{"formula": "yttrium cobalt aluminum boride (Y2Co6Al3B)", "sg": "P-6m2, no. 187", "case": "-2% uniaxial strain along [0001]", "xc": "HSE06", "mean density of states in a window of roughly ±0.4 eV centred on EF [states/eV per atom]": 0.298, "largest atomic spin magnetic moment [μB]": 1.772}
{"formula": "SnAl2GeSb2Te8", "sg": "Pm, no. 6", "xc": "rev-vdW-DF2", "mean density of states in a window of roughly ±0.4 eV centred on EF [states/eV per atom]": 0.164}